We ran r2SCAN on HSE06 geometries on the C–vacancy complex (CO–VO) in cubic In₂O₃ (charge +1, spin 1/2, about C1 symmetry, nucleus: In with 4 O at 2.06 to 2.30 Å and 1 C at 2.12 Å, 2.12 Å from the atom with the most spin) (remark: this charge is never the stable one) and found that its NQCC of ¹¹⁵In is -321 MHz and its Voronoi spin population of the atom is -0.006 electrons.
We ran ωB97X-D3(BJ) on gaseous AlHI2⁺ (doublet, cation of: hydridodiiodoaluminium) and found that its Hirshfeld partial charge on aluminum is 0.60 e, its Hirshfeld partial charge on hydrogen is -0.07 e, its net charge on each I atom from Hirshfeld population analysis is 0.23 e, its Hirshfeld atomic spin population of aluminum is 0.01, its Hirshfeld atomic spin population of hydrogen is 0.00 and its Hirshfeld N_α − N_β for each I atom is 0.50.
When the reaction WCl5 → WCl4* + Cl* at a full inhibitor layer of bis(dimethylamino)dimethylsilane (bound by SiMe2(NMe2)2 → SiC4H12N* + C2H6N*; 1.3 per nm²) on bare W(110) surface (A = 1.48 nm², P = 10 Pa) is calculated with transition-state theory on rev-vdW-DF2//r2SCAN+rVV10 (remark: not checked against measurements; from a constrained structure, not a true saddle; the adsorbed precursor is ionized, so this holds only at about one per cell; the rate leaves out the wait in a deeper state, so may be far too fast; the top may be a constrained point on the way into the layer; with estimated vibrations), the activation energy for reaction out of the adsorbed state from the Arrhenius equation at 400 °C is 0.39 eV and the log10 of the forward rate constant from the adsorbed state (s⁻¹) at 400 °C is 10.1.
When t-phase HfO₂ (space group P42/nmc) with 6.25 cation% Al and 6.25 cation% Nb (Hf₂₈Al₂Nb₂O₆₄ SQS supercell, one configuration, matched to the polar phase's (001) plane at 0% biaxial strain, own lowest-energy orientation) is calculated with r2SCAN+rVV10 (remark: this method missed its lab check; the tetragonal cell is distorted, and is tetragonal only on average), the average low-frequency dielectric constant at constant strain is 26.3, the out-of-plane static dielectric constant (constant strain, c axis in plane) is 34.2, the smallest principal static relative permittivity, strain-clamped is 16.4, the middle eigenvalue of the static dielectric tensor at fixed strain is 28.4 and the largest principal static dielectric constant at fixed strain is 34.3.
We ran ωB97M-V//PBE0-D3(BJ) on the gas-phase reaction WBr3 → WBr2 + Br (remark: a ground state's spin is unsure) and found that its bond strength as the dissociation enthalpy at T = 298 K is 354.2 kJ mol⁻¹, its reaction Gibbs energy, Δ_rG, at T = 298 K and p = 1 bar is 313 kJ mol⁻¹, its reaction Gibbs energy, Δ_rG, at T = 500 K and p = 1 bar is 284 kJ mol⁻¹ and its reaction Gibbs energy, Δ_rG, at T = 700 K and p = 1 bar is 254 kJ mol⁻¹.
We ran PBE0-D3(BJ)/SMD//B3LYP-D4 with no outer waters on the aqueous conversion of [Al(C2H7O7P2)(H2O)4]²⁺ (octahedral, singlet, ligand bound by 2 phosphoryl O, protonated at alcohol O and phosphoryl O ×3) to [Al(C2H7O7P2)(H2O)5]²⁺ (octahedral, singlet, ligand bound by 1 phosphoryl O, protonated at alcohol O and phosphoryl O ×3) (balanced by liquid water; ligand, in any protonation state: 1-hydroxyethane-1,1-diphosphonate) (remark: not checked against measurements) and found that its standard free energy change ΔG° at 25 °C is -4.5 kJ mol⁻¹.
When the gas-phase ion-pair formation e⁻ + Hdmap → CH2NMe2⁺ + CH3CHOH⁻ + e⁻ (parent molecule: 1-dimethylamino-2-propanol) is calculated with ωB97M-V//ωB97X-D3(BJ) (remark: not checked against measurements), the thermochemical reaction threshold ΔE(0 K) is 9.15 eV.
When Ni-Al divacancy in NiAl in Pm-3m is calculated with PBEsol (remark: the same calculation in r2SCAN missed its lab check on diffusion in compounds; its lowest form is 2 × Ni vacancy plus Ni on Al's site), the effective formation energy at 300 °C and exact stoichiometry is 1.81 eV.